First-principles data

LaScTa₂O₈ in #8, Va_O× defect (site 4 of 8), 24-atom host supercell by PBE -> largest atomic shift in the host crystal 0.388 angstrom
Fe₃Co₂Ni in #123, Fe_Ni× defect, 24-atom host supercell by PBEsol -> largest atomic shift in the host crystal 0.023 angstrom
Ba₂ZrNbO₆ in #123, Nbᵢ× defect, 30-atom host supercell by PBEsol -> largest atomic shift in the host crystal 0.491 angstrom
Sn₂GeSiO₈ in #47, Va_O× defect (next to 1 Si), 24-atom host supercell by PBE -> largest atomic shift in the host crystal 0.337 angstrom